γ′-Cu3Al was studied in EAM (force field), where its total energy with respect to the Pmmm structure equals 4.44 meV atom⁻¹.

Within PBEsol+D3(BJ), CsPbI2Br perovskite (P4/mmm, No. 123) (remark: doubtful: it includes the strain energy of another functional's geometry) is found to have a total energy with respect to the Pmmm structure of 12.89 meV atom⁻¹.